Simulation summary

formula & symmetry & system & method & result \\
\hline
Sc$_{8}$CAs$_{3}$S$_{3}$ & R$\bar{3}$m & point defect $\mathrm{P_{As}}$, 1 in 6 & PET-OMat-S (machine-learned potential) & ΔE$_{sub}$ -0.45 eV \\
Hg$_{4}$CdSSe$_{4}$ & I$\bar{4}$m2 & (100) slab, 4.3 Å film & DFT-HSE06 & ionisation energy 5.96 eV \\